Calculated properties

Q: What does r2SCAN meta-GGA give for ordered ZnSe0.6Te0.4 [C2/m]?
A: The volume per atom is 21.1 Å3/atom.

Q: What does rMS-RPBEl give for Ru2YGeSi [I4mm] (remark: doubtful: the average over energy may be far from the value at the Fermi level itself, and can even change the other way)?
A: The DOS near EF (about ±0.2 eV) is 0.505 states/eV per atom.

Q: What does HSE06 hybrid DFT give for AlCuNi2 [I4/mmm]?
A: The calculated band gap is 0.00 eV.

Task: estimate the HISS+SOC result for La4NAsSb2 [P2/m].
Answer: DOS near EF (about ±0.2 eV) 0.084 states/eV per atom

Q: What does PET-MAD-S 1.6+D3(BJ) (machine-learned potential) give for CdSiF6 [R-3]?
A: The minimum optical phonon frequency ω_min at the Γ point (imaginary modes negative) is 126.2 1/cm.

Q: What does mBJ give for CdZnGa4O8 [R3m]?
A: The calculated band gap is 2.73 eV.

Q: What does MS2 give for MgHg3Se4 [Pm-3m] (remark: doubtful: it includes the strain energy of another functional's geometry)?
A: The formation energy per atom is -0.37 eV per atom.

Q: What does HSE06 hybrid DFT give for Ga2VTa [Amm2] (-0.8% equibiaxial strain in (001)) (remark: without LO-TO splitting)?
A: The ω_max(Γ) is 317 1/cm.